Computed values

orthorhombic HfO₂ (space group Pbca, antipolar), epitaxially strained to the (101) plane of the polar phase at -2% biaxial strain, in its own lowest-energy orientation; HSE06 on r2SCAN+rVV10 geometries (remark: not checked against measurements); highest filled level relative to the polar Pca21 film's (aligned at the anions) -0.10 eV; lowest empty level relative to the polar Pca21 film's (aligned at the anions) -0.19 eV